1. (2×2) reconstruction of clean InAs(111)B, reaction Ga(C2H5)3(g) → Ga(C2H5)2* + C2H5* (dissociative adsorption) at two atoms of one trimer (bare As and bare As), lateral cell area of 1.92 nm²: RPBE//r2SCAN+rVV10 (remark: r2SCAN+rVV10 missed its lab check on barriers; other bonds change too) reverse barrier 0.51 eV
2. (100)-oriented Si0.5Ge0.5 with a 2×1 surface whose dimer atoms each carry one H, etch step (*Ge)SiH3 + *Ge-H → *Ge + *Ge + SiH4(g) (SiH4 leaving, with a neighbour's H; once the site has reacted with 2 H2), surface Si with pre-reaction bonds to H of 1.48, 1.48 and 1.49 Å and to Ge of 2.39 Å, of which the 2.39 Å one breaks, lateral cell area 1.22 nm²: RPBE//r2SCAN+rVV10 (remark: r2SCAN+rVV10 missed its lab check on barriers; may include the relief of strain in an etched pit; one random arrangement of the alloy) activation energy of the reverse reaction starting from the adsorbed products 0.93 eV
3. clean Ge(001)-(2×1) surface, reaction SiH4(g) → SiH3* + H* (dissociative adsorption; SiH3 goes to the Ge atom and H to the B atom) at the two atoms of one dimer (bare Ge and bare B), lateral cell area of 2.56 nm²: rev-vdW-DF2//r2SCAN+rVV10 (remark: r2SCAN+rVV10 missed its lab check on barriers; a higher saddle may lie on the way; the saddle covers only a later part of the step; the saddle covers only part of the step) reverse barrier 1.08 eV
4. a Ga dangling bond (backed by three N) near the interface of SiO2 on GaN(1-100), 0.7 Å into the GaN from interface 2, total charge +1, reaction: Ga-H + H on an anion → bare Ga + H2: r2SCAN (remark: one path at one site in one model; not checked against measurements) reverse barrier 0.28 eV
5. bare Al(111), reaction RuO4 → RuO3* + O* (dissociative adsorption), 1.10 nm² cell: RPBE//r2SCAN+rVV10 (remark: r2SCAN+rVV10 missed its lab check on barriers; a higher saddle may lie on the way; a lower path may exist; other bonds change too; the saddle covers only a later part of the step; the saddle covers only part of the step) reverse barrier 1.50 eV
6. OH-terminated a-HfO2, 6.7 OH/nm², etch step *Hf + *OH + HF(g) + NH3(g) → *Hf-F + H2O(g) + NH3(g) (HF turning OH into H2O, with NH3 as the proton's relay), A = 1.19 nm² per surface cell: ωB97M-V//r2SCAN+rVV10 (remark: not checked against measurements; a higher saddle may lie on the way; one patch of a glass that a learned potential made; the product is barely a minimum; the saddle covers only a later part of the step; the saddle covers only part of the step) activation energy of the reverse reaction, measured from the adsorbed products 0.03 eV
7. bare InP(110), etch step *InCl2 + Cl2(g) → *InCl2-Cl + Cl (on 1 P), where Cl is shared with In (Cl2 splitting its Cl-Cl bond; once the site has reacted with 2 Cl2), 1.47 nm² cell: r2SCAN+rVV10 (remark: not checked against measurements; a barrierless path may exist; a higher saddle may lie on the way; a lower path may exist; the reference surface relaxed to a lower form; the saddle covers only a later part of the step; the saddle covers only part of the step) reverse barrier 0.17 eV
8. amorphous Si2N2O with 1.7 NH2, 3.4 OH and 3.4 NH per nm², etch step (*NH)(*O)SiF2 + HF(g) + H2O(g) → (*NH)SiF3 + *OH + H2O(g) (HF breaking the Si-O back bond, with H2O as the proton's relay; once the site has reacted with 1 HF), at the Si that starts bonded to F at 1.58, F at 1.60, O at 1.62 and N at 1.68 Å, whose 1.62 Å bond breaks, 1.18 nm² cell: rev-vdW-DF2//r2SCAN+rVV10 (remark: r2SCAN+rVV10 missed its lab check on barriers; a higher saddle may lie on the way; a lower path may exist; its edge-sharing tetrahedra may be unusually reactive; one patch of a glass that a learned potential made; one site of one small amorphous model; the saddle covers only a later part of the step; the saddle covers only part of the step; the surface is metastable, as it has a lower form) activation energy of the reverse reaction starting from the adsorbed products 2.15 eV
9. clean AlN(10-10) surface, reaction GaCl3(g) → GaCl2* + Cl* (dissociative adsorption; GaCl2 goes to the N atom and Cl to the Al atom) at two bonded surface atoms (bare Al and bare N), lateral cell area of 1.23 nm²: HSE06-D3(BJ)//r2SCAN+rVV10 (remark: r2SCAN+rVV10 missed its lab check on barriers; a higher saddle may lie on the way; the saddle covers only a later part of the step; the saddle covers only part of the step; the saddle may be that of another motion) reverse barrier 0.25 eV
10. pristine In0.5Ga0.5As(110), etch step *GaBr + HBr(g) → *GaBr-Br + H (on 1 As), where Br is shared with Ga (HBr splitting its H-Br bond; once the site has reacted with 1 HBr), 1.46 nm² slab model: RPBE//r2SCAN+rVV10 (remark: not checked against measurements; a barrierless path may exist; a higher saddle may lie on the way; the alloy is an ordered stand-in; the molecule first splits at other atoms; the saddle covers only a later part of the step; the saddle covers only part of the step) reverse barrier 0.19 eV
11. Si(110), with one H on each top Si atom, etch step (*Si)Si(OH)3 + H2O2(g) → *Si(OH) + Si(OH)4(g) (H2O2 breaking the last Si-Si back bond; once the site has reacted with 2 H2O), 1.25 nm² cell: HSE06-D3(BJ)//r2SCAN+rVV10 with a ωB97M-V cluster correction (remark: r2SCAN+rVV10 missed its lab check on barriers; a lower path may exist; may include the relief of strain in an etched pit) activation energy of the reverse reaction starting from the adsorbed products 8.11 eV
12. GaAs(110), with one OH on each top Ga and one H on each top As, etch step *Ga + *AsH + HF(g) + NH3(g) → *Ga-F + *AsH-H + NH3(g) (HF splitting its H-F bond over Ga and AsH, with NH3 as the proton's relay), 1.35 nm² cell: r2SCAN+rVV10 (remark: not checked against measurements; other bonds change too; the surface is metastable, as it has a lower form) activation energy of the reverse reaction, measured from the adsorbed products 0.48 eV
13. Ge dangling bond back-bonded to three Ge atoms near the GeO2/Ge(001) interface, 1.5 Å into the Ge from interface 2, total charge -1, reaction: Ge-H → H in one of that atom's back bonds: r2SCAN (remark: one path at one site in one model; not checked against measurements) reverse barrier 0.37 eV
14. Ge DB (Ge_2Si back-bonded) near SiO2/relaxed Si0.25Ge0.75(001), 0.5 Å into the Si0.25Ge0.75 from interface 2, total charge 0, reaction: Ge• + HCl → Ge-Cl + H: RPBE (remark: one path at one site in one model; the released atom ends up bonded, not free; more than one step, with one saddle converged; not checked against measurements) reverse barrier 0.98 eV
15. near-interface O_3≡Si• defect in the nitrided SiO2/Si-strained Si0.75Ge0.25(110) stack, 6.1 Å into the amorphous SiO2 from interface 1, total charge 0, reaction: Si• + HF → Si-F + H: LC-ωPBE (remark: one path at one site in one model; the released atom ends up bonded, not free; not checked against measurements) reverse barrier 2.62 eV
16. hydroxylated low-quartz SiO2(0001) with 9.7 geminal Si-OH per nm², etch step (*O)2Si(OH)2 + HF(g) + NH3(g) → (*O)2SiF(OH) + H2O(g) + NH3(g) (HF replacing OH, with NH3 as the proton's relay), A = 1.44 nm² per surface cell: HSE06-D3(BJ)//r2SCAN+rVV10 (remark: r2SCAN+rVV10 missed its lab check on barriers; a barrierless path may exist; a higher saddle may lie on the way; the saddle covers only a later part of the step; the saddle covers only part of the step; the saddle may be that of another motion) activation energy of the reverse reaction, measured from the adsorbed products 0.30 eV
17. an O vacancy near the interface of SiO2 on the polar faces of 4H-SiC, 5.2 Å into the amorphous SiO2 from interface 1, the Si face, (0001), of 4H-SiC against SiO2, total charge 0, reaction: Si-Si + a free H atom → Si• + H-Si, or a bridge of H: LC-ωPBE (remark: one path at one site in one model; more than one step, with one saddle converged; not checked against measurements) reverse barrier 2.19 eV
18. O-vacancy defect near the interface between Al2O3 and Ge(001), 2.5 Å into the amorphous Al2O3 from interface 1, the upper (001) face of Ge against Al2O3, total charge +1, reaction: H in the O vacancy → the vacancy + H on a nearby anion: HSE06 (remark: one path at one site in one model; an end point may not be fully relaxed; more than one step, with one saddle converged; the path dips below its end; not checked against measurements) reverse barrier 0.13 eV
19. a Si dangling bond (backed by three Si) near the interface of SiO2 on Si(001) (model 3), 0.8 Å into the Si from interface 2, total charge 0, reaction: Si• + HCl → Si-Cl + H: LC-ωPBE (remark: one path at one site in one model; the released atom ends up bonded, not free; may include a change elsewhere in the stack; not checked against measurements) reverse barrier 1.06 eV
20. otherwise H-covered Ge(001)-2×1, reaction BCl2* + H* → BCl* + HCl(g) (elimination from an adsorbed fragment; the group's Cl leaves with the other site's H, and its B atom bonds to that site) at the two atoms of one dimer (Ge-BCl2 and Ge-H), 2.56 nm² cell: RPBE//r2SCAN+rVV10 (remark: not checked against measurements; other bonds change too) reverse reaction barrier relative to the adsorbed product state 0.43 eV
21. clean (001) surface of AlAs in the c(4×4)β structure, reaction H2(g) → H* + H* (dissociative adsorption) at the two atoms of one dimer (bare As and bare As), at the center dimer of a dimer block, 1.28 nm² supercell: r2SCAN+rVV10 (remark: this method missed its lab check on barriers; other bonds change too) reverse barrier 0.90 eV
22. trivalent Si center back-bonded to two Si atoms and one O atom near the interface of Si(001)/SiO2/HfO2, 0.6 Å into the Si from interface 1, the upper (001) face of Si against SiO2, total charge +1, reaction: Si-H → bare Si + H in a nearby bond: HSE06 (remark: one path at one site in one model; the products have a lower arrangement; this method missed its lab check) reverse barrier 0.57 eV
23. hydroxylated α-Al2O3(0001), with 15.3 bridging OH per nm², reaction O-H* + WCl6 → O-WCl5* + HCl (first ligand exchange), lateral cell size 1.37 nm²: HSE06-D3(BJ)//r2SCAN+rVV10 (remark: r2SCAN+rVV10 missed its lab check on barriers; a higher saddle may lie on the way; other bonds change too; the saddle covers only a later part of the step; the saddle covers only part of the step) reverse barrier height measured from the adsorbed product state 0.60 eV
24. O vacancy in the vicinity of the a-SiO2/a-Al2O3 interface, 6.1 Å into the amorphous SiO2 from interface 1, total charge 0, reaction: among the atoms of Si-Si + H2O, a step that breaks O-H and forms Si-H: HSE06 (remark: one path at one site in one model; a more direct path may be much lower; may include a change elsewhere in the stack; the top is that of the reactants' approach, before the bond breaks; the bond breaks after this top; not checked against measurements) reverse barrier 3.46 eV